DFT results

the reaction Ir(Me-amd)(CO)2* → Ir(CH3NC(CH3)NCH2)(CO)2* + H* on Ir(111) precovered with 23.6 B per nm², 1.61 nm² cell, Me-amd: N,N'-dimethylacetamidinate by RPBE//rev-vdW-DF2 (remark: this method puts whole depositions too far uphill; the surface itself rearranges; the layer rearranges into a higher form than its reference, and a lower one may exist; the search may have missed a lower arrangement of the layer) => reaction energy with each species adsorbed separately -1.98 eV